{"formula": "gas-phase ion-pair formation e⁻ + GeH(vinyl) → Ge(vinyl)⁺ + H⁻ + e⁻", "xc": "ωB97M-V//ωB97X-D3(BJ)", "remark": "not checked against measurements", "thermodynamic energy threshold E_thr at 0 K [eV]": 8.91}